Formula, Symmetry, System, Method, Remark, Result
ZnGa2SSe3, P1, -, PET-OMat-S+D3(BJ) (machine-learned potential), -, lowest zone-center optical phonon frequency (negative if imaginary) 80.99 cm⁻¹
tetragonal MgSc2Fe, No. 123, -, LDA, -, K0 75 GPa
orthorhombic Cu3Pt9Al4, No. 38, -, PBEsol, -, E_form -0.67 eV per atom
monoclinic InB3N4, No. 8, -, WC, doubtful: it includes the strain energy of another functional's geometry, E_form -0.72 eV per atom
trigonal Li7Au2, No. 162, -, r2SCAN, -, E_form -0.26 eV per atom
tetragonal K2HgSiTe4, No. 121, uniaxial strain ε = +0.75% along [001], PET-MAD-S 1.6 (machine-learned potential), -, V/N 33.5 Å³ per atom
trigonal Mg6Ni2Ag, No. 164, lattice fixed to that of Mg6Ir2Ag, r2SCAN, -, K0 67 GPa
hexagonal NiS2, No. 186, "[11-20] axis strained by -3.6%, remaining dimensions unchanged", HISS, -, electronic density of states near the Fermi level (within about 0.2 eV) 0.148 states/eV per atom
Hg2Cd2S3Se, Pmm2, -, PBEsol, -, E_form -0.39 eV per atom
tetragonal Pd2AuTl, No. 131, -, PET-MAD-S 1.6 (machine-learned potential), doubtful: it relaxed to a cell whose proportions differ from the given one's by over 8%, V/N 17.6 Å³ per atom
tetragonal RuFe3Cd4, No. 123, -, PBEsol, doubtful: the cell is unstable against strain in DFT, elastic stiffness coefficient c11 110.8 GPa; elastic stiffness coefficient c12 143.8 GPa; elastic stiffness coefficient c13 111.8 GPa; elastic stiffness coefficient c33 198.9 GPa; elastic stiffness coefficient c44 77.70 GPa
cubic Ru7Co, No. 225, -, PBEsol, without LO-TO splitting, top zone-centre optical mode 218 cm⁻¹
CoNi3, P4/nmm, -, PET-OMat-S (machine-learned potential), without LO-TO splitting, top zone-centre optical mode 286 cm⁻¹
hexagonal TiCo6Ge6, No. 191, uniaxial strain ε = -2% along [11-20], PBEsol, -, V/N 12.3 Å³ per atom
tetragonal CoAu4Ni2Cu, No. 99, -, PET-OMat-S (machine-learned potential), -, shear modulus (VRH average) 40.51 GPa; E_VRH 111.7 GPa; elastic stiffness coefficient c11 185.8 GPa; elastic stiffness coefficient c12 131.2 GPa; elastic stiffness coefficient c13 144.3 GPa; elastic stiffness coefficient c33 166.9 GPa
monoclinic La4PdO7, No. 12, -, GW (G0W0@r2SCAN), -, calculated lowest direct bandgap 2.595 eV
triclinic Ge2Bi2Te5, No. 1, "P1-ordered, unlike-pair fraction 44%", HSE06, -, relative energy vs. Cm ordering -2.834 meV atom⁻¹
Tl2NbO3F, I4mm, -1% uniaxial strain along [100], PET-OMat-S (machine-learned potential), -, energy relative to the unstrained structure 0.731 meV atom⁻¹; tension-positive uniaxial stress -1.301 GPa
monoclinic CsCuAs, No. 12, "biaxial ε∥ = -1%, (100) plane", PBEsol, -, electronic density of states near the Fermi level (within about 0.2 eV) 0.678 states/eV per atom
tetragonal CoPt7, No. 139, "biaxial ε∥ = -0.8%, (001) plane", PBEsol, -, electronic density of states near the Fermi level (within about 0.2 eV) 1.377 states/eV per atom; spin polarisation in the vicinity of the Fermi level -21.38 %; largest atomic spin magnetic moment 2.012 Bohr magnetons; energy relative to the unstrained structure 2.167 meV atom⁻¹; half-trace of the in-plane stress tensor (compression negative) -2.826 GPa
tetragonal Mg2Cd2S3Se, No. 123, -, MACE-MPA-0 (machine-learned potential), -, E_form -0.90 eV per atom
trigonal VSn3Se8, No. 164, "biaxial ε∥ = -2.25%, (0001) plane", rev-vdW-DF2, -, lattice strain perpendicular to the (0001) planes 2.492 %
orthorhombic BaCaCdP2, No. 36, -, SG4, -, V/N 25.5 Å³ per atom
tetragonal RuPt2Ni2Al5, No. 99, -, PBEsol, -, electronic density of states near the Fermi level (within about 0.2 eV) 0.376 states/eV per atom